1. Nb2Cr3Al in R-3m, In substituting for Al, 1 in 4: r2SCAN+rVV10 near-Fermi-level density of states (DOS, window half-width ≈ 0.4 eV) 0.606 states/eV per atom
2. tetragonal Pt5SnP in P4/mmm, no. 123, nickel atom occupying a platinum lattice site (NiPt) (11-fold site), 1 in every 20 substituted: r2SCAN+rVV10 near-Fermi-level density of states (DOS, window half-width ≈ 0.4 eV) 0.356 states/eV per atom
3. monoclinic WTi2SiC4 in Pm, no. 6, neutral carbon-site vacancy (VC) (next to 2 Si and 2 W), 32-atom supercell: r2SCAN+SOC near-Fermi-level density of states (DOS, window half-width ≈ 0.4 eV) 0.348 states/eV per atom
4. tetragonal ZrWO4 in I41/amd, no. 141, niobium atom occupying a zirconium lattice site (NbZr), 1 in every 4 substituted: HSE (remark: doubtful: the run may have ended in a false, metastable or unconverged electronic or spin state) near-Fermi-level density of states (DOS, window half-width ≈ 0.4 eV) 0.352 states/eV per atom
5. Ba4BiSe2 in I41/amd, Y substituting for Ba, 1 in 16: GGA-PBEsol near-Fermi-level density of states (DOS, window half-width ≈ 0.4 eV) 0.692 states/eV per atom
6. orthorhombic TiSnS2Se2 in Imm2, no. 44, antimony atom occupying a titanium lattice site (SbTi), 1 in every 6 substituted: optB88-vdW near-Fermi-level density of states (DOS, window half-width ≈ 0.4 eV) 0.290 states/eV per atom
7. tetragonal CaY2Pd in P4/mmm, no. 123, scandium atom occupying an yttrium lattice site (ScY), 1 in every 16 substituted: HISS near-Fermi-level density of states (DOS, window half-width ≈ 0.4 eV) 0.709 states/eV per atom
8. Ba3CaMg2 in P4/mmm, neutral Ba vacancy (8-fold site), 24-atom cell: r²SCAN near-Fermi-level density of states (DOS, window half-width ≈ 0.4 eV) 1.166 states/eV per atom
9. orthorhombic ordered Ge0.5Si4.5C in Pmm2, no. 25, neutral silicon-site vacancy (VSi) (site 9 of 9), 48-atom supercell: r²SCAN near-Fermi-level density of states (DOS, window half-width ≈ 0.4 eV) 0.086 states/eV per atom
10. tetragonal La4PdNi in P4/mcc, no. 124, neutral lanthanum self-interstitial (La_i), 24-atom supercell: SOGGA near-Fermi-level density of states (DOS, window half-width ≈ 0.4 eV) 1.121 states/eV per atom
11. tetragonal Ni7GaP2 in I4/mmm, no. 139: LDA near-Fermi-level density of states (DOS, window half-width ≈ 0.4 eV) 0.544 states/eV per atom
12. monoclinic MgAu3Cu in C2/c, no. 15: HSE near-Fermi-level density of states (DOS, window half-width ≈ 0.4 eV) 0.247 states/eV per atom